Computed values

| crystal | system | method | remark | difference in mean electrostatic potential at the atomic sites (layer 2 minus layer 1, counted from the bottom) [mV] | areal density of electrons transferred upward from layer 1 to layer 2 [×10¹² cm⁻²] | difference in mean electrostatic potential at the atomic sites (layer 3 minus layer 2, counted from the bottom) [mV] | areal density of electrons transferred upward from layer 2 to layer 3 [×10¹² cm⁻²] | difference in mean electrostatic potential at the atomic sites (layer 4 minus layer 3, counted from the bottom) [mV] | areal density of electrons transferred upward from layer 3 to layer 4 [×10¹² cm⁻²] |
|---|---|---|---|---|---|---|---|---|---|
| 5-layer stack of BN in Ab Bc Cb Ba Ac stacking | sites lettered from the bottom, anions in capitals | r²SCAN+rVV10 | not checked against measurements | 142.4 | -3.29 | 6.4 | 0.01 | 119.5 | -3.22 |